[AM05] rhombohedral Ba4N2HI in R-3m, +2.25% strain along [0001], no Poisson relaxation: E(ε) − E(0) = 2.647 meV atom⁻¹, uniaxial tensile stress (negative in compression) = 1.349 GPa
[PET-OMat-S (machine-learned potential)] monoclinic Y10PN in P2/m, +3% isotropic strain within the (001) plane: E(ε) − E(0) = 16.04 meV atom⁻¹, avg. in-plane stress (+ = tension) = 2.856 GPa
[DFT (PBEsol)] monoclinic In3AlSb3As in Cm, -1% [100] uniaxial strain: E(ε) − E(0) = 0.591 meV atom⁻¹, uniaxial tensile stress (negative in compression) = -0.600 GPa
[MACE-MPA-0 (machine-learned potential)] trigonal ordered Sn0.25Ge0.75 in P3m1, -3% [11-20] uniaxial strain: E(ε) − E(0) = 6.049 meV atom⁻¹, uniaxial tensile stress (negative in compression) = -2.463 GPa